Computed values

amorphous form of InGaZnO4, In atom (bonded to 6 O; 3.76 Å from the defect) at interstitial H (charge -1; as a hydroxyl; nearest metals In at 2.6 Å, Zn at 2.6 Å, Ga at 2.7 Å, Ga at 2.8 Å and In at 3.0 Å) / LAK on r2SCAN geometries (remark: such values missed their lab check, which had only other elements; a learned potential made the glass; metals trap two of the electrons, and in HSE06 such forms are almost never as stable as charge +1; includes a lasting rearrangement of the glass; the sign means little, as η is near 1) / ¹¹⁵In NQCC (C_Q) -133 MHz
CH4 on Al-terminated Al3Ti(110) / detailed balance with unit sticking on r2SCAN+rVV10//rev-vdW-DF2 (remark: the same calculation in rev-vdW-DF2 missed its lab check on binding energies) / log10(k_des/s⁻¹) at 200 °C 11.5 / log10(k_des/s⁻¹) at 300 °C 11.6 / log10(k_des/s⁻¹) at 400 °C 11.6
wurtzite-type AlN with La substituting 25% of the cations in c-axis-oriented columns, no applied stress or strain, modeled with an Al36La12N48 cell / LDA / piezoelectrically stiffened longitudinal sound velocity along the c axis 8.25 km/s
polar Pca2₁ phase of ZrO2 with 3.12 cat.% Ba and compensating vacancies on 1.56% of O sites, single-domain (111) epitaxial film at -2% in-plane biaxial strain, single Zr31BaO63 SQS, 1 ∥ long axis, 3 ∥ polarization defined relative to the fluorite phase / r2SCAN+rVV10 (remark: not checked against measurements) / elastic constant C44 88 GPa / elastic constant C55 93 GPa / elastic constant C66 122 GPa
CCHCCHO + O → CCHCCO + OH reaction with all species adsorbed on Ru(10-11) / r2SCAN+rVV10//rev-vdW-DF2 (remark: the same calculation in rev-vdW-DF2 missed its lab check) / activation barrier with respect to the separately adsorbed reactants 1.87 eV
amorphous Zn2SiO4 network, reaction Si-O + HF → Si-F + H-O of one molecule with one Si-O bond, attack at Si with 4 O nearest neighbors, breaking a typical 1.63 Å bond to O, which has 1 Si and 2 Zn neighbors and bond angles of 122° and 129° with that bond / r2SCAN+rVV10 (remark: not checked against measurements; a learned potential made the glass; other bonds change too; the search is unsure in glasses with a metal; the molecule is no longer intact at the start) / ΔE(free molecule + empty glass → pre-reaction complex) 1.15 eV
transition state of the gas-phase reaction CoCp(CO)2 + Si(NH2)4 → Co(NH2)(CO)2 + Si(NH2)3(cyclo[CHCHCHCHCH]), singlet path; second reactant: a molecular model of an amino group; surface modeled: silicon nitride / ωB97X-D3(BJ) (remark: another of the model's groups binds in the highest saddle, which may lie too low) / d(Co–C) of the breaking bond 3.13 Å / Mayer bond order of the breaking Co–C bond 0.00 / d(Si–N) of the breaking bond 1.80 Å / Mayer bond order of the breaking Si–N bond 0.91 / Co-N distance (forming bond) 2.00 Å / MBO of the forming Co–N bond 0.57
Fd-3m germanium host with gallium impurities at 3.12% occupancy of the Ge site (1.4×10²¹ cm⁻³), regularly spaced neutral dopants, constrained to the pristine r2SCAN cell, no SO coupling, CBM assigned to the L point / HSE06 on r2SCAN geometries (remark: this method missed its lab check; the band edge that is followed isn't the host's outermost in this method) / calculated doping-induced band gap change between the host-like band edges -0.051 eV
clean cubic TaN(100) in a distorted geometry, C atom (bonded to 2 H, O and C) of intact adsorbed EtOH, surface coverage 0.65 nm⁻² / PBEsol ΔSCF on r2SCAN+rVV10 geometries (remark: its lab check passed, but had no case like this; the thin slab distorts; the surface is metastable, as it has a lower form; the slab is probably too thin, so it may be 0.4 eV off; the hole is probably overscreened in this small cell) / binding energy of the C 1s photoemission line (zero at the Fermi level, calibrated using one measured line) 287.66 eV
gaseous SF5Cl⁺, doublet, cation of: chloropentafluorosulfur / ωB97X-D3(BJ) / zero point energy (ZPE) 0.517 eV / smallest harmonic wavenumber 113 1/cm / harmonic wavenumber of the highest-frequency mode 1033 1/cm
the gas-phase dissociative ionization e⁻ + CrO2Me2 → Cr(O)Me2 + O⁺ + 2 e⁻ / B2GP-PLYP-D3(BJ)//ωB97X-D3(BJ) (remark: not checked against measurements; the double hybrid and the other functionals disagree; spin-contaminated) / thermochemical threshold at 0 K 20.01 eV
H3PO4-induced splitting of Si(GeH3)(OH)2-GeH3 (SiGe model cluster) at its Si–Ge bond under aqueous conditions, 1 M etchant, 3 more waters treated explicitly, associative channel / r2SCAN-D4/SMD//B3LYP-D4 (remark: this method missed its lab check; the change with temperature is unreliable; ωB97M-V's barriers for Ge and SiGe are far above those from measured etch rates) / per-bond log10 TST rate (rate in s⁻¹) for 1 M etchant at T = 80 °C 0.4 / per-bond log10 TST rate (rate in s⁻¹) for 1 M etchant at T = 160 °C 0.6
pristine NiAl (110) facet, C atom (bonded to 2 Ni and 3 Al of the surface) of reacted CF (split into C (on Al and Ni) and F (on Al)), surface coverage 1.08 nm⁻² / r2SCAN+rVV10 (remark: other products may be lower) / r(C_ads–Ni_surf) 1.80 Å / shortest C(adsorbate)–Al(surface) bond length 2.02 Å / d_max(C–Al) to the surface 2.26 Å / vertical position with respect to the top non-H surface atom prior to adsorption 0.3 Å
amorphous In-Ga mixed oxide with a molar In-to-Ga ratio of 1:2, In atom (bonded to 6 O at 2.07 to 2.39 Å), defect-free, melt-quenched sample 1 / LAK on r2SCAN geometries (remark: such values missed their lab check, which had only other elements; a learned potential made the glass) / ¹¹⁵In NQCC (C_Q) 236 MHz
ruthenium substituting for aluminum at the (211) twin boundary in θ-CuAl2, Al-site substitution, d = 0.8 Å from the GB plane, GB area per solute 0.74 nm² / r²SCAN (remark: not checked against measurements; the solute relaxes over 1 Å off that site) / E_seg relative to a substitutional site in bulk CuAl2 (negative if bound) -0.90 eV
amorphous SiO2 surface bearing 4.1 OH groups per nm², MoF6 adsorbed on a full inhibitor layer of bis(dimethylamino)dimethylsilane (bound by SiMe2(NMe2)2 + H* → SiC4H12N* + C2H7N; 2.1 per nm²), less one molecule per cell,, simulation cell cross-section 1.45 nm² / optB88-vdW//r2SCAN+rVV10 (remark: not checked against measurements; its electronic state is in doubt; one patch of a glass that a learned potential made; the reference layer relaxed to a lower form; the slab has a lower form) / E_ads of the molecule (negative = bound) -0.61 eV